DFT results

Ge4SbTe5 [Immm]; r2SCAN+rVV10; Drude plasma frequency for E ∥ a 4.21 eV; Drude plasma frequency for E ∥ b 4.29 eV; plasma energy along the c direction 4.47 eV; maximum directional plasma frequency ωp,max 4.47 eV
YZnSn [P63/mmc]; r2SCAN+rVV10; Drude plasma frequency for E ∥ a 2.52 eV; Drude plasma frequency for E ∥ b 2.52 eV; plasma energy along the c direction 1.74 eV; maximum directional plasma frequency ωp,max 2.52 eV
tetragonal Ag₄Au₄Sn [I4/mmm, No. 139]; r2SCAN+rVV10; Drude plasma frequency for E ∥ a 6.76 eV; Drude plasma frequency for E ∥ b 6.76 eV; plasma energy along the c direction 7.54 eV; maximum directional plasma frequency ωp,max 7.54 eV
KTaSe3 [P63mc]; r2SCAN+rVV10; Drude plasma frequency for E ∥ a 0.89 eV; Drude plasma frequency for E ∥ b 0.89 eV; plasma energy along the c direction 0.72 eV; maximum directional plasma frequency ωp,max 0.89 eV
CaTi2O4 [Cmcm]; r2SCAN+rVV10; Drude plasma frequency for E ∥ a 2.74 eV; Drude plasma frequency for E ∥ b 1.00 eV; plasma energy along the c direction 1.97 eV; maximum directional plasma frequency ωp,max 2.74 eV
orthorhombic Bi₂In₃S₇ [Cmc2₁, No. 36]; r2SCAN+rVV10; Drude plasma frequency for E ∥ a 1.23 eV; Drude plasma frequency for E ∥ b 1.06 eV; plasma energy along the c direction 2.18 eV; maximum directional plasma frequency ωp,max 2.18 eV
monoclinic In₃Se₂S₂ [C2/m, No. 12]; r2SCAN+rVV10; Drude plasma frequency for E ∥ a 1.88 eV; Drude plasma frequency for E ∥ b 4.13 eV; plasma energy along the c direction 4.11 eV; maximum directional plasma frequency ωp,max 4.13 eV
orthorhombic ZrMnAl [Amm2, No. 38]; r2SCAN+rVV10; Drude plasma frequency for E ∥ a 1.79 eV; Drude plasma frequency for E ∥ b 2.29 eV; plasma energy along the c direction 2.20 eV; maximum directional plasma frequency ωp,max 2.29 eV; squared plasma energy (ħω_p)² of the majority spin channel less that of the minority channel 1.6 eV²